Computed values

With r2SCAN+rVV10//rev-vdW-DF2, we obtain for the reaction CH3C(C)CHC(C)CH3* + O* → CH3C(C)CHC(C)CH2* + OH* on Ru(0001) (remark: the same calculation in rev-vdW-DF2 missed its lab check; the barrier may be too low, as DFT didn't follow the whole path) a ΔE‡ from the separately adsorbed reactants of 1.87 eV. With optB88-vdW//rev-vdW-DF2, we obtain for the reaction cyclo[CH(O)CHCHCHCHCH]* + O* → cyclo[CCHCH(O)CHCHCH]* + OH* on Mo(321) (remark: the same calculation in rev-vdW-DF2 missed its lab check) a ΔE‡ from the separately adsorbed reactants of 1.56 eV.